Calculated properties

compound & case & method & remark & result \\
\hline
the gas-phase dissociative electron attachment e⁻ + SiHEt2 → SiHEt⁻ + C2H5 & - & PBE0-D3(BJ)//ωB97X-D3(BJ) & not checked against measurements & thermochemical threshold at 0 K 1.76 eV \\
Ir growth on the Ir(111) surface by thermal ALD with CpIr(CO)2/O2/NH3 cycles & doses: 10 Pa for 2 s then 100 Pa for 10 s then 100 Pa for 10 s, with 5 s purges & a mean-field microkinetic model on RPBE//rev-vdW-DF2 (worse than guessing on published processes) & this model missed its lab check; the precursor already loosens a ligand as it lands; the model has no sink for the precursor's carbon, so any that stays limits growth; etching, with solid C favoured; that may be false, as this functional puts deposition too far uphill; etching may be this functional's error & net growth per cycle (GPC) of Ir at 100 °C -39 atoms/nm²; net growth per cycle (GPC) of Ir at 200 °C -620 atoms/nm²; net growth per cycle (GPC) of Ir at 300 °C -4500 atoms/nm² \\
InF3(01-12) & reaction InH* + F* + SiH4(g) → InH2* + SiH3F(g) at a top In atom (originally bonded to 6 F), 1.17 nm² cell & HSE06-D3(BJ)//r2SCAN+rVV10 & not checked against measurements; a state may be metastable & reaction energy ΔE for taking up the ligand -0.33 eV \\
hydroxylated MgO(111), with 13.1 bridging OH per nm² & band of the rock of CH3 bonded to Si (mixed with the antisymmetric Si-C stretch of CH3 bonded to Si; the 3rd highest in wavenumber of 3 such; 2 modes per cell) at the reacting site after the step O-H* + SiMe3(NMe2) → O-SiMe3* + HNMe2, 0.9 nm² cell & rev-vdW-DF2 & such values missed their lab check in r2SCAN+rVV10; the product may have lower forms & ω_harm (intensity-weighted mean) 640 1/cm \\
reaction [TaO(OH)3(H2O)2] (distorted octahedral, S = 0) → [Ta(OH)5] (trigonal bipyramidal, S = 0) in water & balanced by liquid water & r2SCAN-D4/SMD//B3LYP-D4 with no outer waters & not checked against measurements & standard Gibbs free energy change at 25 °C 3.8 kJ/mol \\
isolated system of one neutral ruthenium atom and one neutral iodine atom & lowest electronic state found, the interaction energy over the bare nuclei's repulsion & scalar-relativistic r2SCAN & not checked against measurements & V(r)/[Z₁Z₂e²/(4πε₀r)] at a separation of 2.4 Å -0.000205 \\
(110)-oriented MgF2 surface & reaction MgH* + F* + H2(g) → MgH2* + HF(g) at a top Mg atom (originally bonded to 5 F), 1.58 nm² cell & HSE06-D3(BJ)//r2SCAN+rVV10 & not checked against measurements; a state may be metastable & reaction energy ΔE for taking up the ligand 2.38 eV \\
amorphous-phase AlF3 & reaction Al* + 3 F* + 2 H2(g) → Al vacancy + AlH2F(g) + 2 HF(g) at a top Al atom (originally bonded to 5 F), 1.39 nm² cell & r2SCAN+rVV10 & this method missed its lab check on which materials etch; one site of one small amorphous model & overall reaction energy per atom removed 7.86 eV \\
gaseous bis(tert-butylimido)bis(dimethylamido)tungsten (W(NtBu)2(NMe2)2) & C atom (bonded to N and 3 C; one of 2 alike), isolated molecule & r2SCAN ΔSCF on r2SCAN+rVV10 geometries & its lab check passed, but lacked some of these elements & C 1s core-electron binding energy (CEBE) relative to vacuum after calibration to a single measured line 290.98 eV; C 1s chemical shift referenced to the carbon atom bonded to 4 H in the free CH4 molecule 0.14 eV; initial-state term of ΔEB(C 1s) relative to C attached to 4 H in CH4 gas 1.67 eV; C 1s core-level shift minus its initial-state part, relative to C bonded to 4 H in gas-phase CH4 -1.53 eV \\
gaseous AsFCl & name: chlorofluoroarsenic & ωB97M-V//ωB97X-D3(BJ) & not checked against measurements & vertical ionization potential 8.93 eV; adiabatic ionisation energy 8.78 eV; vertical first electron affinity 1.24 eV; adiabatic electron affinity (AEA) 1.47 eV; anion VDE 1.64 eV \\
Si(111), with one H on each top Si atom & etch step H2O2(g) → H2O (near the surface, with no covalent bond to it) + O (on its neighbour Si and the site's own Si), with the surface's Si-Si (the named bond) parted (the first reaction of H2O2 near the Si-Si back bond of (*Si)2SiF2; once the site has reacted with 1 HF), 1.15 nm² cell & HSE06-D3(BJ)//r2SCAN+rVV10 & not checked against measurements & adsorption energy of the reactant in the initial state, negative when bound -0.27 eV; ΔE_rxn (separated reactants → product) -5.15 eV \\
the gas-phase dissociative ionization e⁻ + AlCl(OH) → AlCl⁺ + OH + 2 e⁻ & - & PBE0-D3(BJ)//ωB97X-D3(BJ) & not checked against measurements & thermochemical threshold at 0 K 12.53 eV \\